Simulation summary

DFT (r2SCAN) predicts that Ba3Mg2In9 (space group Immm) has an imaginary dielectric function ε_2 (interband only) at 3 eV of 13 and an imaginary dielectric function ε_2 (interband only) at 5 eV of 3.2. r2SCAN+rVV10 predicts that As2OS2 (space group P1) has a S 3p electron count per atom (filled states) of 4.4 and a centroid of the occupied S 3p PDOS (E_VBM = 0) of -2.55 eV.